Computed values

cluster of 5 ruthenium atoms on the (0001) face of α-Al₂O₃ fluorinated with 15.3 bridging fluorine atoms per square nanometer, most stable structure that is 3D or stands on the surface by r²SCAN+rVV10 → shortest Ru-Ru distance within the cluster 2.24 Å, shortest distance to a surface F atom 2.60 Å, net Bader charge on the cluster 0.07 e, net Hirshfeld spin moment on the cluster 0.1 μB, adhesion energy against the free cluster frozen in this shape (positive if bound) 0.72 eV